DFT results

| compound | system | functional | remark | result |
|---|---|---|---|---|
| bare W(110) surface | reaction HfCp2Cl2 → C10H9Cl2Hf* + H* (by C-H scission; HfCp2Cl2 = dichlorobis(cyclopentadienyl)hafnium) at a full inhibitor layer of aniline (bound by aniline → C6H6N* + ½ H2; 2.7 per nm²), less one molecule per cell,, 1.48 nm² of surface per supercell | r²SCAN+rVV10 | - | r‡(C–H) for the reacting atoms 1.36 Å; r‡(H–W) for the reacting atoms 1.84 Å; r‡(C–W) for the reacting atoms 2.28 Å |
| bare Cu(111) | reaction Ru(EtCp)(dmpd) → C14H19Ru* + H* (by C-H scission; Ru(EtCp)(dmpd) = (2,4-dimethylpentadienyl)(ethylcyclopentadienyl)ruthenium) at a full inhibitor layer of 3-hexyne (bound by hexyne → C6H9* + ½ H2; 2.7 per nm²), less one molecule per cell,, 1.48 nm² cell | r²SCAN+rVV10 | an unconfirmed saddle; the inhibitors move aside, over an unknown barrier | r‡(C–H) for the reacting atoms 1.65 Å; r‡(H–Cu) for the reacting atoms 1.59 Å; r‡(C–Cu) for the reacting atoms 2.10 Å |